1. polar orthorhombic (Pca21) Hf0.5Zr0.5O2 with Al on 6.25% of the cation sites and compensating vacancies on 1.56% of the O sites, (001) film at -2% biaxial strain, one quasi-random Hf15Zr15Al2O63 cell: r2SCAN+rVV10 volume per cation site 32.29 Å³, mean polar displacement of the anions from their fluorite sites 0.255 Å, mean in-plane stress (positive if tensile) -9.3 GPa
2. diamond cubic Si (space group Fd3̄m), Moᵢ defect, total spin moment of 1 μB in the +1 charge state and 0 μB in the 0 charge state: HISS (remark: such barriers missed their lab check, and real ones can be far lower) Marcus capture barrier (hole capture at charge 0) 0.47 eV
3. zinc-blende Si₀.₅Ge₀.₅ (space group F4̄3m), Bᵢ defect, atomically ordered alloy, defect with charge q = +1: DFT-r2SCAN (remark: such values missed their lab check; one k-point can split like atoms by about 0.3 eV; the frozen core may make Si's shifts 10 to 20% too large) initial-state Si 2p binding-energy shift from the perfect crystal (one atom 1.0 Å from the defect's centre) 0.97 eV, initial-state Si 2p binding-energy shift from the perfect crystal (mean over 3 atoms 3.2 Å from the defect's centre) 0.49 eV, initial-state Si 2p binding-energy shift from the perfect crystal (one atom 4.1 Å from the defect's centre) 0.31 eV, initial-state Si 2p binding-energy shift from the perfect crystal (mean over 3 atoms 4.7 Å from the defect's centre) 0.20 eV
4. gas-phase reaction BH2(NHtBu) → BH2 + NHtBu: a collision-limit estimate on PBE0-D3(BJ) (remark: not checked against measurements) log10 of an upper bound on the high-pressure rate constant in s⁻¹ (200 °C) -42.5, log10 of an upper bound on the high-pressure rate constant in s⁻¹ (300 °C) -31.6, log10 of an upper bound on the high-pressure rate constant in s⁻¹ (400 °C) -24.0
5. clean InN (112̄0) facet, reaction Be (adatom) + In (top layer) → Be (top layer) + In (adatom) (an adatom's exchange into the top layer), cell cross-section 1.40 nm² parallel to the surface: transition-state theory on rev-vdW-DF2//r2SCAN+rVV10 (remark: not checked against measurements) log10 of the rate constant of crossing the barrier in s⁻¹ (400 °C) 10.1, log10 of the rate constant of crossing the barrier in s⁻¹ (550 °C) 10.6, log10 of the rate constant of crossing the barrier in s⁻¹ (700 °C) 10.9
6. adsorbed CH₂CHOH on Mo(110): rev-vdW-DF2 shortest bond from adsorbate C to surface Mo 2.17 Å, shortest bond from adsorbate H to surface Mo 2.06 Å, shortest bond from adsorbate O to surface Mo 2.28 Å, longest C-H bond length within the adsorbate 1.15 Å, C-C bond length within the adsorbate 1.50 Å, C-O bond length within the adsorbate 1.47 Å
7. alpha-quartz SiO2 (space group P3221), interstitial O, net spin 0 μB at charge 0 and 1 μB at charge -1: DFT-r2SCAN (remark: a lower electronic state was found; from an extrapolated curve; such barriers missed their lab check, and real ones can be far lower) classical capture barrier from the configuration-coordinate curves (electron capture at charge 0) 0.22 eV, Marcus capture barrier (electron capture at charge 0) 0.03 eV, Marcus capture barrier (hole capture at charge -1) 0.08 eV
8. non-crystalline InGaZnO₄ formed by cooling at 270 kelvin per picosecond, O atom (bonded to 3 In and 1 Zn; 2.56 Å from the defect) at an O vacancy holding two H (charge +2; as one H on metal and a hydroxyl; the missing O was bonded to 1 In, 1 Ga and 2 Zn; nearest metals Ga at 1.8 Å, Zn at 2.1 Å, In at 2.3 Å, Zn at 2.5 Å and Zn at 3.3 Å): DFT-r2SCAN (remark: such values missed their lab check; a learned potential made the glass) quadrupole coupling C_Q of ¹⁷O 1.90 MHz, field-gradient asymmetry η 0.57
9. fcc Cu(111) / 7 atomic planes of Ta-terminated rock-salt TaN(111) / 4 atomic planes of hcp Ru(0001) / fcc Cu(111) junction, listed from the bottom up, matched at 13:9:12:13 surface cells, strained by up to 1.6%, each crystal's close-packed rows turned from the last one's by 14° then 30° then 16°, the two leads aligned: DFT-r2SCAN (remark: an idealized interface; a lower structure may exist) interlayer spacing (between the TaN and the Ru) 2.22 Å, shortest N-Ru distance (between the TaN and the Ru) 3.68 Å, shortest Ta-Ru distance (between the TaN and the Ru) 2.44 Å
10. antipolar o-HfO₂ (Pbca) with Ce substituted at 37.5% of the cation sites, 0 GPa, Hf₂₀Ce₁₂O₆₄ quasirandom supercell, single configuration: DFT-PBEsol shortest edge of the pseudocubic cell 5.194 Å, middle edge of the pseudocubic cell 5.204 Å, longest edge of the pseudocubic cell 5.307 Å
11. pristine α-Al₂O₃(0001), surface Al atom (bonded to 3 O, and to F of the adsorbate; 0.3 Å above the adsorbate-free surface's top heavy atom) beside intact adsorbed WF6, surface coverage 0.73 nm⁻²: HSE06 ΔSCF on r2SCAN+rVV10 geometries (remark: its lab check passed, but had no case like this; partly dissociated, with a bond stretched by over 18%; at best metastable, as a reacted form is lower; a bond of the surface opens) core-level Al 2p3/2 binding-energy shift (relative to the substrate's own line) 0.22 eV
12. Ru (space group P63/mmc), in tension along [2-1-10], other stresses relaxed: DFT-PBEsol (remark: not checked against measurements) engineering tensile strain at the peak stress 12.5 %
13. adsorbed Rh(C₂H₄) on Rh(111): rev-vdW-DF2 net Bader charge on the adsorbate 0.10 e, work function change on adsorption (one adsorbate per 1.01 nm²) -0.58 eV, highest harmonic wavenumber of the adsorbate 3113 cm-1
14. amorphous phase of In-Ga-Zn-O with 1:4:1 cation stoichiometry, Ga atom (neighbours O at 1.85, 1.86, 1.86 and 1.87 Å; nearest metal Ga at 3.09 Å; 2.93 Å from the defect) at interstitial H (charge 0; as H on metal; nearest metals Zn at 1.7 Å, Zn at 1.8 Å, Ga at 2.9 Å, Ga at 3.0 Å and In at 3.1 Å): DFT-r2SCAN (remark: a learned potential made the glass; the structure isn't a minimum in HSE06; this method's Ga and In couplings were 30 to 70% too small in two measured radicals; the isotropic part lacks core polarization; this form is never the stable one in HSE06) isotropic ⁶⁹Ga hyperfine coupling -25.7 MHz, principal ⁶⁹Ga hyperfine value (smallest in size) -24.8 MHz, principal ⁶⁹Ga hyperfine value (middle in size) -25.7 MHz, principal ⁶⁹Ga hyperfine value (largest in size) -26.6 MHz
15. Zn-for-Al substitution at the (101̄0) 180° domain wall of wurtzite-structure AlN, IDB*-type inversion domain wall (zigzag), defect in the -1 charge state, areal defect density 1/93 Å⁻², flat-wall migration: r2SCAN on r2SCAN+rVV10 geometries (remark: not checked against measurements) barrier for the same area of wall without the defect 3.110 eV
16. single gas-phase pair of neutral Rh and In atoms, energies in the center-of-mass system, collision at zero impact parameter, lowest state found: scalar-relativistic CCSD(T) (remark: not checked against measurements) distance of closest approach (at 1 eV) 1.932 Å, distance of closest approach (at 3 eV) 1.849 Å, distance of closest approach (at 10 eV) 1.683 Å, distance of closest approach (at 30 eV) 1.475 Å, distance of closest approach (at 100 eV) 1.208 Å, distance of closest approach (at 300 eV) 0.951 Å
17. a-In-Ga-Zn-O (In:Ga:Zn = 1:3:2) containing an F_i defect, fluoride site at q = -1, bond lengths F–Zn 2.04 Å, F–In 2.22 and 2.23 Å, Fermi level at the CBM, relative to ½F₂: DFT-r2SCAN (remark: a learned potential made the glass; not checked against measurements; one site in one model) formation energy (charge -1) -3.45 eV
18. bare Cu(111) surface, (cyclopentadienyl)tris(dimethylamido)hafnium adsorbed on a full inhibitor layer of ethanethiol (bound by EtSH → C2H5S* + ½ H2; 6.1 per nm²), cell footprint 1.48 nm²: transition-state theory on optB88-vdW//r2SCAN+rVV10 (remark: not checked against measurements; with estimated vibrations) log10 of the rate constant of molecular desorption in s⁻¹ (150 °C) 12.0
19. HfSi2 (space group Cmcm), off-center O on Si's site, the 4c Si site whose nearest neighbor is Si at 2.58 Å: RPBE (remark: not checked against measurements) formation energy relative to that of O's most stable site (extreme Hf-rich limit, where a native defect costs no energy) 0.96 eV, formation energy relative to that of O's most stable site (extreme Si-rich limit, where a native defect costs no energy) 1.42 eV, formation energy relative to that of O's most stable site (chemical potentials midway between their two extremes) 0.96 eV
20. gas-phase reaction SiCl3OCH(CH2N(CH3)2)(CH3) → CH3CHCHN(CH3)CH3 + SiCl3OH: r2SCAN+rVV10//PBE0-D3(BJ) (remark: the same calculation in ωB97M-V missed its lab check on main-group barriers) activation enthalpy at 298 K (one step) 211.2 kJ/mol
21. β-Si₃N₄(0001) with surface group densities of 6.0 nm⁻² (OH) and 6.0 nm⁻² (NH), reaction C4H12NSi* + H2 → C4H13NSi + H* at a full inhibitor layer of bis(dimethylamino)dimethylsilane (bound by SiMe2(NMe2)2 + H* → SiC4H12N* + C2H7N; 2.0 per nm²), cell footprint 1.50 nm²: rev-vdW-DF2//r2SCAN+rVV10 (remark: r2SCAN+rVV10 missed its lab check on layers' densities and losses; the slab has a lower form) activation barrier (from the adsorbed state) 2.55 eV, transition-state energy (relative to the separated reactants) 2.50 eV, reaction energy (from the separated reactants to the adsorbed products) 1.03 eV, reaction energy (from the separated reactants to the separated products) 1.53 eV, desorption energy of the gaseous product 0.50 eV
22. a-In-Ga-Zn-O (In:Ga:Zn = 4:1:1) containing an H_i defect, simulation cell of 174 atoms, sample ID 6, Fermi level at the conduction band bottom, energies vs. ½H₂: DFT-HSE06 (remark: a learned potential made the glass; not checked against measurements; includes a lasting rearrangement of the glass) formation energy at the most stable site (charge -1, as a hydroxyl beside two trapped electrons) -0.61 eV
23. NH₂ on chlorinated monoclinic HfO₂(1̄11) with 2.3 terminal and 6.9 bridging Cl per nm², not dissociated, surface concentration 0.76E14 cm-2: r2SCAN+rVV10 net Bader charge on the adsorbate -0.03 e, vacuum level shift on adsorption -0.42 eV, magnitude of the adsorbate's Hirshfeld spin moment 0.77 μB
24. cluster of 5 Mg atoms on the clean (100) surface of distorted cubic TaN, lowest-energy structure found, unreacted with the surface: DFT-PBEsol (remark: the same calculation in r2SCAN+rVV10 missed its lab check; a larger cell may hold a lower, longer shape; a soft, vacancy-free slab, unlike the real crystal) binding energy per atom against isolated adatoms (positive if bound) 0.44 eV, energy to detach one atom as an isolated adatom 0.58 eV, energy per atom relative to the bulk metal 0.04 eV, binding energy per atom against free atoms (positive if bound) 1.68 eV, energy to split into adsorbed clusters of 3 and 2 atoms 0.47 eV
25. CNTi₂ (space group I4₁/amd), vacancy-mediated Al diffusion, alloy with ordered site occupancy, diffusing atom at a Ti lattice site, forming a pair with a missing Ti atom: RPBE on r2SCAN geometries (remark: not checked against measurements) solute-vacancy binding energy (positive if they attract) 0.03 eV
26. layered hexagonal polymorph of Al₀.₆₇Sc₀.₃₃N (kept unbuckled) with beryllium on 6.25% of the metal sites and 2.08% of the nitrogen sites vacant for charge balance, 0 GPa, Al₂₉Sc₁₆Be₃N₄₇ quasirandom supercell, single configuration: r2SCAN+rVV10 effective coordination number of N 4.4, mean bond length of N 1.992 Å
27. Al₉Co₂Sr (space group P6/mmm), r2SCAN-optimized geometry: LAK + Boltzmann transport with a constant mean free path (remark: the same calculation in r2SCAN missed its lab check) apparent carrier density from the size of the mean Hall coefficient at 295 K 0.582 ×10²² cm⁻³, Hall mobility at 295 K per nm of mean free path 3.14 cm²/(V s)
28. reactant complex of the gas-phase ligand exchange SiH3N(CH3)2 + Al(CH3)3 → SiH2(CH3)(N(CH3)2) + AlH(CH3)2, S = 0: r2SCAN-D4//ωB97X-D3(BJ) (remark: not checked against measurements) enthalpy at 298 K relative to the separated reactants -93.1 kJ/mol
29. nitrogen incorporated in place of oxygen in an amorphous oxide of In, Ga and Zn in the atomic ratio 1:1:2, at the oxygen site bound to gallium at 1.80 and 1.88 Å and to zinc at 1.96 Å before defect formation: HSE06 (relaxed in HSE06) (remark: a learned potential made the glass; not checked against measurements, and a related check on crystals missed; one site in one model) reaction energy of filling the O vacancy (negative if favourable) (from ½N2, charge 0 when empty and -1 when filled, Fermi level at the conduction band minimum) -0.44 eV, reaction energy of filling the O vacancy (negative if favourable) (from ½N2, charge +2 when empty and -1 when filled, Fermi level at the conduction band minimum) -0.60 eV
30. the gas-phase reaction S(OH)2 → S(OH) + OH: a collision-limit estimate on CCSD(T)//PBE0-D3(BJ) (remark: not checked against measurements) log10 of an upper bound on the high-pressure rate constant in s⁻¹ (200 °C) -15.6, log10 of an upper bound on the high-pressure rate constant in s⁻¹ (300 °C) -9.7, log10 of an upper bound on the high-pressure rate constant in s⁻¹ (400 °C) -5.6
31. substitutional Ga on the Te site in freestanding GaTe monolayer: r2SCAN+rVV10 (remark: not checked against measurements) formation energy when neutral (from solid Ga and solid Te) 2.40 eV, formation energy when neutral (Ga-rich) 1.69 eV, formation energy when neutral (Te-rich) 3.12 eV
32. the gas-phase dissociative electron attachment e⁻ + WCl2(OH) → WCl2⁻ + OH: PBE0-D3(BJ)//ωB97X-D3(BJ) (remark: not checked against measurements; a ground state's spin is unsure) thermochemical threshold energy at 0 K 2.98 eV